Li2Cu2TiS4 (I-42m) by PBEsol -> elastic Debye temperature 306.2 K
PbMnTeO6 (P312, No. 149) by MACE-MPA-0 (machine-learned potential) (remark: not the ground state) -> lowest optical phonon at the zone centre (negative if imaginary) 79.64 cm⁻¹
Au5Cu3 (Cmmm), Cd substituting for Au (site 1 of 3), 1 in 20 by optB88-vdW -> density of states within about 0.4 eV of the Fermi level 0.279 states/eV per atom
Ag4CaSrGe2S8 (P222, No. 16) by MS2 (remark: doubtful: it includes the strain energy of another functional's geometry) -> energy of mixing from SrAg2GeS4 and CaAg2GeS4 in the I222 structure 2.074 meV/atom
Mo2V (Cmcm, No. 63) by PBEsol -> energy of formation -0.12 eV/atom
BiCu2AgSe4 (Fmm2, No. 42) by r2SCAN -> lattice constant a 8.248 Å, lattice constant b 8.239 Å, lattice constant c 11.75 Å, density 6.321 g/cm³, mean distance to the nearest neighbour 2.469 Å, mean distance from Bi to its 4 nearest neighbours 2.742 Å
Ga7In2BN10 (P1, No. 1) by PET-OMat-S (machine-learned potential) -> volume 11.8 Å³/atom
SnPbSSe (Pm, No. 6), 2D sheet, layer count 2 by GAM (remark: doubtful: the gap is so narrow that the bands may be crossed or inverted) -> calculated band gap 0.09 eV
ZrV6Sn4 (C2/m), neutral N interstitial, 33-atom cell, from the pure elements by PBEsol (remark: doubtful: it relaxed to a cell whose proportions differ from the given one's by over 8%) -> defect formation energy -2.73 eV
Na4InBr5 (I4/m), (100) surface, 4.8 Å film by r2SCAN+D4 -> calculated smallest direct gap 2.182 eV
Al2GaCa (Pnma, No. 62), (001) slab, slab thickness = 5.6 Å by TM (remark: doubtful: it includes the strain energy of another functional's geometry) -> surface energy 1.05 J/m2
PtMoTiTa (I4/mmm, No. 139) by r2SCAN -> density 13.35 g/cm³, mean distance to the nearest neighbour 2.745 Å, lattice constant a 4.566 Å, lattice constant c 12.40 Å, mean distance from Ti to its 14 nearest neighbours 2.942 Å, mean distance from Ta to its 14 nearest neighbours 2.943 Å
Al3PtRu2 (Cmmm, No. 65), (010) slab, slab thickness = 12.6 Å by r2SCAN -> work function 4.81 eV
La3CuAl3Si2 (P-62m) by TPSS -> density of states within about 0.4 eV of the Fermi level 0.467 states/eV per atom
ZrHf3S4Se4 (P2/m, No. 10), Zr_i⁰, 24-atom cell, μi = μi(pure element) by PBEsol (remark: doubtful: it includes the strain energy of another functional's geometry) -> defect formation energy -1.85 eV
Nb2NaKO6 (Pm, No. 6), Sr_K, sublattice concentration 1/4 by r2SCAN (remark: doubtful) -> substitution energy -2.30 eV
Ge4Sb4S5Te5 (Cm) by rVV10 -> energy of formation -0.18 eV/atom
MoMgF5 (C2/c, No. 15), V_Mg⁰, periodic cell with 28 atoms by r2SCAN (remark: not the ground state) -> net spin moment of the cell 10 μB, largest spin moment on one atom 1.650 μB
HfBaAs2 (P6_3/mmc, No. 194), V_Hf⁰, 32-atom cell, μi = μi(pure element) by r2SCAN+D3(BJ)+SOC (remark: doubtful: it includes the strain energy of another functional's geometry) -> defect formation energy 6.08 eV
CuNi3Co2 (P-3m1, No. 164) by MACE-MPA-0 (machine-learned potential) -> energy of formation 0.04 eV/atom
PtCoIr2 (R3m, No. 160), V_Co⁰, periodic cell with 36 atoms by HSE06 -> density of states within about 0.4 eV of the Fermi level 0.634 states/eV per atom
Li4IrO5 (I4/m) by r2SCAN+D3(BJ)-ATM (remark: doubtful: it includes the strain energy of another functional's geometry) -> energy of formation -1.65 eV/atom
NiMgSi (Pnma, No. 62) by LDA -> calculated band gap 0.00 eV
In4NP2As (Amm2), neutral As vacancy, 32-atom cell by r2SCAN -> mean outward shift of the defect site's first shell of neighbours -0.263 Å, largest shift of a host atom 0.529 Å
FeNi7 (P4/mmm) by PBEsol -> density of states within about 0.4 eV of the Fermi level 1.228 states/eV per atom, spin polarisation near the Fermi level -57.26 %, largest spin moment on one atom 2.798 μB
Zr4Sb2AsP (P-3m1, No. 164), (11-20) slab, slab thickness = 3.8 Å by r2SCAN (remark: doubtful: it includes the strain energy of another functional's geometry) -> surface energy 1.14 J/m2
Cu3Sc3SeS5 (P31m, No. 157) by LDA -> hole mass (harmonic mean over directions) 0.504 m_e
In3Sc3Y2N8 (P-4m2, No. 115), C_N (next to 2 In, 2 Sc and 2 Y), sublattice concentration 1/16 by HSE06 -> calculated gap between filled and empty levels 0.000 eV
MnNaCl3 (R-3, No. 148), (10-11) slab, slab thickness = 16.2 Å by PET-OMat-S (machine-learned potential) -> surface energy 0.20 J/m2
In2SrBaI6 (R3, No. 146) by LDA -> mean electron mass 0.87 m_e
SnBa3N (P6_3/mmc, No. 194) by r2SCAN+SOC -> density of states within about 0.2 eV of the Fermi level 0.873 states/eV per atom
BaO, (10-10) film, about 8 Å thick, with Sr for the outermost Ba by PBEsol -> mean distance to the nearest neighbour 2.452 Å, height between the outermost atoms 4.791 Å, distance from a replaced site to the nearest atom of the rest of the film 2.425 Å